Ca2LaInS4 (space group P2/m, #10), biaxially strained by +2.4% in the (001) plane
functional: DFT-r2SCAN
energy relative to the unstrained cell: 6.667 meV/atom
mean in-plane stress, positive in tension: 1.750 GPa

In2SnTe (space group Pmn2_1, #31)
functional: DFT-r2SCAN
density of states within about 0.2 eV of the Fermi level: 0.063 states/eV per atom

Ba3BiAs4 (space group Immm, #71)
functional: rVV10
remark: without LO-TO splitting
top optical phonon: 218 cm-1

BaSrSn2H12 (space group R-3m)
functional: SevenNet-0 (machine-learned potential)
bulk modulus: 33 GPa

Mo3Al4 (space group I4/mmm)
functional: DFT-PBEsol
energy of formation: -0.17 eV/atom

TiNiGeSi (space group Pmn2_1, #31)
functional: DFT (LDA)
density of states within about 0.2 eV of the Fermi level: 0.322 states/eV per atom

Mg2SnO4 (space group P-3m1)
functional: DFT-PBEsol
lowest optical phonon at the zone centre (negative if imaginary): -44.57 cm⁻¹
mean electronic relative permittivity: 3.740
long-wavelength refractive index (mean over directions): 1.934
birefringence (extraordinary less ordinary index): 0.096

HfPdSi (space group Pnma, #62), biaxially strained by +3% in the (001) plane
functional: DFT-r2SCAN
longest distance from Pd to its first shell of neighbours: 3.148 Å
strain normal to the (001) plane: -2.003 %

C2N2S2Se (space group Pnma, #62), at p = 0.5 GPa
functional: GW (G₀W₀@HSE06)
calculated band gap: 4.52 eV

O (space group P4_12_12, #92), at p = 2 GPa
functional: rVV10+SOC
net moment: 1.00 μB/atom

SnPbAs2 (space group R3m, #160)
functional: DFT (LDA)
elastic constant C13: 46.16 GPa
elastic constant C33: 127.5 GPa
elastic constant C44: 19.07 GPa
Poisson's ratio (Hill average): 0.344

NaInAs (space group C2/m, #12)
functional: DFT-HSE06
calculated band gap: 0.21 eV

SnZn4Se5 (space group I4/mmm, #139), at p = 15 GPa
functional: DFT-r2SCAN
change in volume: -13.94 %

moissanite-6H (SiC)
functional: DFT (LDA)
onset of strong absorption (10 per μm): 4.537 eV
reflectance at 589 nm: 22.80 %
refractive index at 589 nm: 2.827
extinction coefficient at 589 nm: 0.000
refractive index at 193 nm: 3.818
extinction coefficient at 193 nm: 1.827
experiment: refractive index 2.67 (α, 6H)

Sc4FeSeS2 (space group P2/m, #10)
functional: vdW-DF2
volume: 20.2 Å³/atom

Ru5Pt2Si2Ge2 (space group P3m1, #156), at p = 15 GPa
functional: DFT-r2SCAN
volume: 14.0 Å³/atom

TlSe-type TlInTe2, biaxially strained by -3% in the (100) plane
functional: HSE06@PBE
calculated smallest direct gap: 0.980 eV

Ti2InGa (space group P4/mmm)
functional: DFT-PBEsol
volume: 16.8 Å³/atom

LiNbIrAl (space group P-42m, #111), biaxially strained by +1.6% in the (100) plane
functional: DFT-HSE06
calculated band gap: 0.00 eV

Y4IrTe3 (space group Cmmm), Imma order
functional: PET-OMAD-S (machine-learned potential)
shear modulus (Hill average): 30.18 GPa
Young's modulus (Hill average): 78.53 GPa
highest zone-centre vibration of the computed cell: 191.5 cm⁻¹
Poisson's ratio (Hill average): 0.301
longitudinal speed of sound in a polycrystal: 3.862 km/s
transverse speed of sound in a polycrystal: 2.061 km/s

MgRhCo2C (space group P4/mmm, #123)
functional: DFT-PBEsol
net moment: 0.20 μB/atom

double perovskite Ba2MnWO6 (space group Fm-3m)
functional: MACE-MPA-0 (machine-learned potential)
remark: not the ground state
volume: 14.6 Å³/atom

C4F6 (space group R-3m)
functional: rVV10
remark: doubtful
mean electron mass: 6.83 m_e

KHgPS4 (space group I-4, #82)
functional: AM05
volume: 30.4 Å³/atom